First-principles data

Compound, Case, Method, Remark, Result
clean Ge(001)-2×1, "reaction GeH3SiH3(g) → GeH2SiH3* + H* (dissociative adsorption) at the two atoms of one dimer (bare Ge and bare Ge), 2.56 nm² cell", RPBE//r2SCAN+rVV10, not checked against measurements, E_ads before reaction (negative = bound) 0.19 eV; reaction energy from separated reactants to product -0.90 eV
a-SiO2 with 4.1 surface OH sites per nm², "etch step (*O)2SiCl2 + Cl2(g) → (*O)SiCl3 + *OCl (Cl2 breaking the Si-O back bond; once the site has reacted with 1 HCl), at the Si that starts bonded to O at 1.60, O at 1.61, Cl at 2.03 and Cl at 2.04 Å, whose 1.61 Å bond breaks, 1.45 nm² cell", HSE06-D3(BJ)//r2SCAN+rVV10, "not checked against measurements; one patch of a glass that a learned potential made; one site of one small amorphous model; the surface is metastable, as it has a lower form", adsorption energy E_ads before reaction (negative = exothermic) -0.47 eV; product energy relative to the separated reactants 0.99 eV
bare α-Al2O3(0001), "etch step Cl2(g) → Cl (on 1 Al) + Cl (on 1 O), with the surface's O-Al formed (Cl2 breaking its Cl-Cl bond), 1.37 nm² cell", ωB97M-V//r2SCAN+rVV10, not checked against measurements, E_ads before reaction (negative = bound) -0.37 eV; reaction energy relative to the separated reactants -0.91 eV
otherwise hydrogen-terminated Si(001)-2×1 surface, "reaction Si(SiH3)4(g) → Si(SiH3)3* + SiH3* (dissociative adsorption) at the two atoms of one dimer (bare Si and bare Si), 2.36 nm² cell", rev-vdW-DF2//r2SCAN+rVV10, not checked against measurements, adsorption energy E_ads of the reactant (negative = exothermic) -0.65 eV; reaction energy ΔE (separated reactants → product) -2.75 eV
bare Si0.5Ge0.5(100) in the p(2×2) buckled-dimer reconstruction, "etch step SF6(g) → 2 F (each on 1 Si) + SF4 (on 1 Ge), where the SF4 is held only through its F, with no bond from its S to the surface (SF6 breaking its S-F bond), 1.22 nm² cell", RPBE//r2SCAN+rVV10, not checked against measurements; one random arrangement of the alloy, adsorption energy E_ads before reaction (negative = exothermic) 0.16 eV; product energy relative to the separated reactants -4.20 eV
GaN(10-10) surface without adsorbates, "reaction Al(CH3)3(g) → Al(CH3)2* + CH3* (dissociative adsorption; Al(CH3)2 goes to the N atom and CH3 to the Ga atom) at two top atoms that face each other across a trough (bare Ga and bare N), 1.32 nm² cell", HSE06-D3(BJ)//r2SCAN+rVV10, not checked against measurements, E_ads before reaction (negative = bound) -2.29 eV; reaction energy from separated reactants to product -2.60 eV
a-Si3N4 surface at coverages of 4.3 nm⁻² for NH2 and 4.3 nm⁻² for NH, "etch step (*N)2SiF2 + HF(g) → (*N)SiF3 + *NH (HF breaking the Si-N back bond; once the site has reacted with 1 HF), at the Si that starts bonded to F at 1.59, F at 1.61, N at 1.73 and N at 1.75 Å, whose 1.73 Å bond breaks, 1.16 nm² cell", HSE06-D3(BJ)//r2SCAN+rVV10 with a ωB97M-V cluster correction, "not checked against measurements; a proton is already shared or passed in the adsorbed state; one patch of a glass that a learned potential made; one site of one small amorphous model; the surface is metastable, as it has a lower form", adsorption energy E_ads before reaction (negative = exothermic) -0.56 eV
F-terminated m-HfO2(-111) (18.3 F nm⁻²), "ligand transfer F* + Al(CH3)3 → CH3* + AlF(CH3)2, which hands CH3 to a top Hf atom (originally bonded to 5 F and 3 O; already with 2 CH3 in place of as many F), 1.31 nm² cell", rev-vdW-DF2//r2SCAN+rVV10, "not checked against measurements; the starting surface has a lower form; the surface is metastable, as it has a lower form", E_ads before reaction (negative = bound) -0.66 eV
clean InN(000-1)-2×2 with In adatoms, "reaction Ga(C2H5)3(g) → Ga(C2H5)2* + C2H5* (dissociative adsorption; Ga(C2H5)2 goes to the N rest atom and C2H5 to the In adatom) at an adatom and the nearest rest atom (bare In and bare N), 1.30 nm² cell", r2SCAN+rVV10, not checked against measurements, E_ads before reaction (negative = bound) -2.55 eV; reaction energy from separated reactants to product -3.46 eV